Simulation summary

Formula, System, Functional, Remark, Result
bare W(110), "reaction [C8H17S]* + HfCp(NMe2)3 → NMe2* + [C8H17S]Hf(C5H5)(NMe2)2 (HfCp(NMe2)3 = (cyclopentadienyl)tris(dimethylamido)hafnium) at a full inhibitor layer of 1-octanethiol (bound by OctSH → C8H17S* + ½ H2; 6.1 per nm²), 1.48 nm² cell", r²SCAN+rVV10, "not checked against measurements; an inhibitor lifts off the surface, over an unknown barrier; from a constrained structure, not a true saddle", transition-state energy (relative to the separated reactants) 9.69 eV; activation barrier (from the adsorbed state) 10.20 eV
"hydroxylated monoclinic HfO2(-111), with 2.3 terminal OH and 2.3 bridging OH per nm²", "reaction MoOCl4 → MoOCl3* + Cl*, 1.31 nm² cell", r²SCAN+rVV10, other bonds change too, length of the new Mo-O bond in the product 1.79 Å; length of the new Cl-Hf bond in the product 2.43 Å
OH-terminated amorphous SiO2 (4.1 OH nm⁻²), "bis(N,N'-diisopropylacetamidinato)manganese adsorbed, 1.45 nm² of surface per supercell", r²SCAN+rVV10, one patch of a glass that a learned potential made; the slab has a lower form, "change in the cell's dipole moment on adsorption (positive if its positive end points outward) 0.78 e Å; zero-point correction to the adsorption energy 0.02 eV; harmonic entropy of adsorption (250 °C, 1 bar) -263 J/(mol K)"
clean Ru(0001), "reaction [C2H5S]* + Ru(tmm)(CO)3 → [C2H5S]Ru(tmm)(CO)2* + CO (Ru(tmm)(CO)3 = tricarbonyl(trimethylenemethane)ruthenium) at a full inhibitor layer of diethyl sulfide (bound by Et2S → C2H5S* + C2H5*; 2.5 per nm²), 1.57 nm² periodic slab, gas held at 10 Pa", transition-state theory on optB88-vdW//r²SCAN+rVV10, "not checked against measurements; an unconfirmed saddle; the product can fall back, so it assumes a further step that takes 1 s; the separated products may be too high; with estimated vibrations", "log10 of the net rate per site in s⁻¹, ignoring competing reactions (150 °C) -7.8; log10 of the net rate per site in s⁻¹, ignoring competing reactions (250 °C) -8.0; log10 of the net rate per site in s⁻¹, ignoring competing reactions (350 °C) -6.7"